Simulation summary

According to PBEsol+D3, a GaAlPAs(010) slab in Pmc21 (6.8 Å film) has an electron affinity of 4.04 eV.
At the PBEsol level, Zn substituting for Si (site 2 of 2) in PdNiSi2 in Pmn21 (1 in 16) (remark: doubtful: it includes the strain energy of another functional's geometry) shows a substitution energy of 0.30 eV.
At the PBEsol+D3(BJ) level, AuSb2 (gold diantimonide) in Pa-3 shows a density of states within about 0.4 eV of the Fermi level of 0.403 states/eV per atom.
According to PBE, a Zn-for-Si substitution (next to 2 Si, 4 Ti and 3 Zr) in ordered Zr0.5Ti0.5Si in P21/m (under +1% of biaxial strain in the (100) plane (on the ordered crystal's own axes), 25% Zn) has a lattice constant a of 5.232 Å, a lattice constant b of 3.761 Å, a lattice constant c of 6.879 Å, a mean distance from the doped site to its 9 nearest neighbours of 2.704 Å and a change in volume per atom of 1.481 %.